DFT results

ScHfIn6 (space group #123) was studied in r²SCAN, where its average Sc Bader charge equals 1.38 e, its average Hf Bader charge equals 1.12 e and its average In Bader charge equals -0.42 e.
Within r²SCAN, CaPd6Sb (space group #123) is found to have an average Ca Bader charge of 1.33 e, an average Pd Bader charge of -0.34 e and an average Sb Bader charge of 0.73 e.
Rb3Tl3CaCl8 (space group #166) was studied in r2SCAN+rVV10, where its average Rb Bader charge equals 0.86 e, its average Tl Bader charge equals 0.74 e, its average Ca Bader charge equals 1.60 e and its average Cl Bader charge equals -0.80 e.
RbTb(SeO4)2 (space group P-3) was studied in r²SCAN, where its average Rb Bader charge equals 0.91 e, its average Tb Bader charge equals 2.34 e, its average Se Bader charge equals 3.02 e and its average O Bader charge equals -1.16 e.
Within r²SCAN, MnFeNi6 (space group #123) is found to have an average Mn Bader charge of 0.68 e, an average Fe Bader charge of 0.52 e and an average Ni Bader charge of -0.20 e.
Within r2SCAN+U, Fr4Mn3F10 (space group I4/mmm) is found to have an average Fr Bader charge of 0.93 e, an average Mn Bader charge of 1.64 e and an average F Bader charge of -0.86 e.
Within r2SCAN+U, Ba2Mn2AlF11 (space group #145) is found to have an average Ba Bader charge of 1.76 e, an average Mn Bader charge of 1.64 e, an average Al Bader charge of 2.63 e and an average F Bader charge of -0.86 e.
Within r²SCAN, MnFe2Co3Sn6 (space group P2/m) is found to have an average Mn Bader charge of 0.33 e, an average Fe Bader charge of 0.07 e, an average Co Bader charge of -0.26 e and an average Sn Bader charge of 0.05 e.